First-principles data

Compound, Space group, Case, Method, Result, measured
VMo5B4 (201) surface, P4/m, -, r²SCAN, surface energy 2.93 J m⁻², -
PrZnSbO, P4/nmm, temperature: 300, HSE, "largest principal value of the lattice thermal conductivity tensor at room temperature (HSE06, phonon BTE) 4.20 W/m-K; average isotopically pure lattice thermal conductivity at room temperature (BTE, HSE06) 3.44 W/m-K; four-phonon scattering fraction for heat-carrying phonons at room temperature (BTE, HSE06) 10.0 %; κ-weighted median phonon MFP (HSE06, BTE, 300 K) 11.6 nm; lattice thermal conductivity κ_a at room temperature (Boltzmann transport, HSE06 hybrid functional) 4.20 W/m-K; BTE-calculated LTC along the b axis at room temperature using HSE06 4.20 W/m-K", -
In3AsS3, Cm, (110) surface, r2SCAN+rVV10, surface energy 0.58 J m⁻², -
Li3Sc5Se8, R-3m, -, r²SCAN, "λ⟨ω²⟩ (r2SCAN, with any SOC correction) 107 meV²; logarithmic average phonon frequency ω_log 19.1 meV", -
ordered Ta0.5Nb0.5O2, C2/m, -, r²SCAN, crystal density 6.90 g/cm^3; ΔE vs. competing phases 59 meV atom⁻¹; cohesive energy per atom 7.08 eV per atom, -
CoSbS, P213, "(100) surface, no spin", r²SCAN, surface energy 0.96 J m⁻², -
CaGa2GeN4 (110) surface, I-42m, -, r²SCAN, surface energy 1.58 J m⁻², -
FeSbSe, P21/c, -, r2SCAN+rVV10, crystal density 7.98 g/cm^3; ΔE vs. competing phases 90 meV atom⁻¹; cohesive energy per atom 3.63 eV per atom, "density = 7.65 g/cm³ (arsenopyrite type, 298 K, X-ray density)"
Ag2BeSiTe4, I-4, -, phonons at Γ and the response to a field (r2SCAN+rVV10), static dielectric constant used in AMSET 10.6; effective phonon energy for polar optical scattering 24 meV, -
Y3Cu2Ga7, Cmmm, -, "r2SCAN, from the optical spectrum", ħω_p (Drude) 4.63 eV, -
Ti2GeH, P63/mmc, -, r²SCAN, modulus of rigidity 50 GPa; E 135 GPa, -
TiGeSi, C2/c, -, r2SCAN with the coupling to phonons, Sommerfeld constant from r2SCAN with any spin-orbit coupling correction included 3.39 mJ/(mol K²), -